First-principles data

formula, space group, system, functional, remark, E_surf [J/m²]
Sc5PtIn4, P4/mmm, "(110) surface, 9.2 Å film", DFT (PBEsol), -, 1.1
MgPt2Y (1 1 0) surface, #123, 9.8 Å film, hybrid DFT (HSE06), doubtful: it includes the strain energy of another functional's geometry, 1.1
CoF6Rh (11-20) surface, #148, 7.4 Å film, hybrid DFT (HSE06), doubtful: it includes the strain energy of another functional's geometry, 0.4
Bi2CaZn2 (10-11) surface, #164, 3.5 Å film, SevenNet-l3i5 (machine-learned potential), -, 0.3